Compound & Symmetry & Theory & Result \\
\hline
CaYbBr₄ & C2/m & r2SCAN+rVV10 & electron mass (along b) 0.58 m_e; electron mass (along c) 0.58 m_e; electron mass (normal to the bc plane) 1.9 m_e \\
LiCaP & Pnma & r²SCAN & electron mass (along b) 0.30 m_e; electron mass (along c) 1.1 m_e; electron mass (along a) 1.4 m_e \\